{"compound": "Cd2SSe (010)", "space_group": "Pmc21, No. 26", "system": "21.9 Å thick film", "method": "HSE06@PBE", "calculated band gap E_g [eV]": 1.79}
{"compound": "thortveitite-type cadmium diarsenate (110)", "space_group": "C2/m, No. 12", "system": "10.9 Å thick film", "method": "DFT-PBEsol", "average nearest-neighbour interatomic distance [Å]": 1.803, "height difference between the highest and lowest nuclei in the film [Å]": 10.02, "shortest interatomic contact [Å]": 1.692}